Simulation summary

According to MACE-MPA-0 (machine-learned potential), gadolinium incorporated on the bismuth sublattice (Gd_Bi) in Bi₂O₂Te (I4/mmm) (1-in-10 replacement) has an energy of substitution of -4.94 eV.

According to hybrid DFT (HSE06), Mo₃Nb (Immm) has an electronic density of states near the Fermi level (within about 0.4 eV) of 0.421 states/eV per atom.

According to r²SCAN+SOC, a (110) slab of Mo₄BSi (P4/mcc) (t_film = 8.1 Å) has a work function φ of 4.17 eV.

According to SG4, FeMgRbCsH₆ (P3m1) has a volume of 15.4 Å^3/atom.

At the MACE-MPA-0 (machine-learned potential) level, ordered IrIn₀.₅Ga₀.₅ (P4/mmm) (remark: without LO-TO splitting) shows a top zone-centre optical mode of 204 cm⁻¹.

According to hybrid DFT (HSE06), a neutral Pd-on-Ge antisite (site 2 of 3) in Y2Pd3RhGe4 (P-4m2) (40-atom cell, from the pure elements) (remark: doubtful: it includes the strain energy of another functional's geometry) has a formation energy of -0.45 eV.

At the hybrid DFT (HSE06) level, a (100) slab of PtCa₂O₄ (Pbam) (t_film = 14.3 Å) shows a calculated direct gap E_g,dir of 1.703 eV.

According to hybrid DFT (HSE06), a (11-20) slab of Hf₂Te₃ (R-3) (t_film = 10.3 Å) (remark: doubtful: it includes the strain energy of another functional's geometry) has an E_surf of 0.55 J/m^2.